DFT results

When C2Br6Zn (P21/c) (at 2 GPa) is calculated with r²SCAN+D3(BJ), the volume is 25.3 Å³ per atom.

When Co4PdPt (Cm) is calculated with MACE-MPA-0 (machine-learned potential), the volume is 12.8 Å³ per atom.

When ZrSn2O6 (P-31m) is calculated with MACE-MPA-0 (machine-learned potential), the lowest ω_opt(Γ) (< 0 if imaginary) is 105.0 cm^-1.

We ran DFT-HSE06 on NaAu3MnTe4 (P-43m) (remark: doubtful: it includes the strain energy of another functional's geometry) and found that its formation enthalpy is -0.27 eV per atom.

When YZnAl (P6_3/mmc) is calculated with PET-OMAD-S (machine-learned potential), the volume is 20.0 Å³ per atom.

We ran DFT-HSE06 on CaYLi2Sn2 (P-3m1) and found that its calculated band gap is 0.00 eV.

When CoNi2Pd (P4/mmm) is calculated with DFT (LDA), the magnetization M is 0.80 μB/atom.

We ran DFT-r2SCAN on MnWB (P4/mbm) (on the lattice of MoWB) (remark: doubtful) and found that its compression modulus is 86 GPa.